First-principles data

- SiBCN glass (H atomic fraction 8%, model stoichiometry Si28B24N54C8H10), reaction Si-C + H2 → Si-H + H-C of one molecule with one Si-C bond, at one 1.77 Å bond picked for a low transition state and for a low product, with the attacked Si bonded to 2 N and 1 C, and the leaving C to 1 B and 2 Si at angles of 110° and 117° to the bond: rev-vdW-DF2 on r2SCAN+rVV10 geometries (remark: the same calculation in r2SCAN+rVV10 missed its lab check on reaction energies; the glass is a bond-switching model; other bonds change too; this glass's gap and easiest reactions may be those of defects; the attacked bond doesn't fully break) reaction energy ΔE referenced to the isolated molecule and the bare glass, negative if favorable -1.98 eV
- F atom transfer from adsorbed AlF3 to the Al-terminated Al3Ti(110) surface, leaving AlF2*: r2SCAN+rVV10//rev-vdW-DF2 (remark: this method puts whole depositions too far uphill) energy change of the surface reaction, each species adsorbed on its own 0.59 eV
- the reaction Mo((CH3)3CNH2)(NH2)* → Mo(NH2)* + (CH3)3CNH2* on Mo/N-terminated β-Mo2N(001): r2SCAN+rVV10//rev-vdW-DF2 (remark: this method puts whole depositions too far uphill) energy change of the surface reaction, each species adsorbed on its own -0.07 eV
- reaction Al(C2H5)3Cl* + ScCp2* → Sc(C2H5)Cp2* + Al(C2H5)2Cl* on Al/Sc-terminated Al3Sc(111): optB88-vdW//rev-vdW-DF2 (remark: this method puts whole depositions too far uphill) energy change of the surface reaction, each species adsorbed on its own -0.23 eV